Computed values

Sc2RuAl in P4/mmm, under 1.5 GPa pressure
functional: PET-OMat-S (machine-learned potential)
V/N: 17.8 Å^3/atom

Sc6InN7 in Immm
functional: MACE-MPA-0 (machine-learned potential)
V/N: 11.7 Å^3/atom

MgPb2S2Se in Immm
functional: LAK
V/N: 25.6 Å^3/atom

TiN in P63/mmc, initial structure: NiAs type
functional: r²SCAN
volumetric mass density: 5.233 g/cm^3
average nearest-neighbor distance ⟨d_NN⟩: 2.143 Å
unit-cell parameter a: 2.972 Å
lattice constant c: 5.133 Å
minimum nearest-neighbour distance for Ti: 2.143 Å
expt.: TiN (face-centred cubic, Fm-3m): density = 5.43 g/cm³